Calculations on the removal of one surface atom as H2O(g) on HCl/GeO2(110) (rutile, 8.4 molecules nm⁻² adsorbed on the clean surface) (periodic surface cell, 1.07 nm² in area) with HSE06//r2SCAN+rVV10 (remark: not checked against measurements; an upper bound; sensitive to the slab's thickness) yield a removal energy at the easiest site found, with any ligands taken from the surface of 0.94 eV.
With rev-vdW-DF2//r2SCAN+rVV10, we obtain for the removal of one surface atom as LaBr3(g) on pristine hexagonal-phase La2O3(0001) slab after HBr adsorption at 11.6 per nm² (periodic surface cell, 1.20 nm² in area) (remark: not checked against measurements; a rebuilt layer, which a real surface needn't reach; an upper bound) a removal energy at the easiest site found, with any ligands taken from the surface of 5.50 eV.